DFT results

crystal, system, functional, remark, result
"freestanding ZrO2 membrane with (100) faces and 6 cation layers, derived from the monoclinic P21/c polymorph", H2O coverage of 1 per 28 Å² on each side, r2SCAN+rVV10, not checked against measurements, "effective coordination number in cation layer 1 from the surface, averaged over both faces 5.9; effective coordination number in cation layer 2 from the surface, averaged over both faces 6.7; effective coordination number in cation layer 3 from the surface, averaged over both faces 6.7"
a free-standing (100) film of 3 cation layers cut from polar orthorhombic (Pca21) Hf0.5Zr0.5O2, "polar axis c, Hf and Zr in alternate planes, bare, faces named by its polarization as cut", r2SCAN+rVV10, "not checked against measurements; the film left that phase as it relaxed, and what it became depends on the search", "effective coordination number in cation layer 1, counted from the positively polarized surface 4.7; effective coordination number in cation layer 2, counted from the positively polarized surface 5.5; effective coordination number in cation layer 3, counted from the positively polarized surface 4.7"
unsupported 2-cation-layer HfO2 (001) slab cleaved from the tetragonal P42/nmc phase, "indexed to lattice parameters 3.6, 3.6 and 5.2 Å, clean slab with relaxed in-plane lattice vectors, no symmetry breaking allowed, areas of the bulk-truncated slab", r2SCAN+rVV10, not checked against measurements; keeps its phase only while its symmetry is held, "effective coordination number in cation layer 1 from the surface, averaged over both faces 4.9"
substrate-free alpha-Al2O3 film (R-3c corundum) with (0001) orientation and 6 layers of cations, "indices based on a 4.8 × 4.8 × 13.0 Å unit cell, bare surfaces", r2SCAN+rVV10, not checked against measurements, "effective coordination number in cation layer 1 from the surface, averaged over both faces 4.3; effective coordination number in cation layer 2 from the surface, averaged over both faces 5.9; effective coordination number in cation layer 3 from the surface, averaged over both faces 5.8"